Computed values

We ran HSE on BaMn2V2O8 (space group R-3) and found that its calculated bandgap energy is 3.48 eV.

When ScRhO3 (space group P21/c) is calculated with r²SCAN, the bulk-to-shear modulus ratio is 2.72, the longitudinal sound velocity is 7.17 km s⁻¹, the shear wave velocity is 3.56 km s⁻¹, the average elastic wave velocity vm is 4.00 km s⁻¹, the Debye temp. is 545 K and the κL,min is 1.7 W m⁻¹ K⁻¹.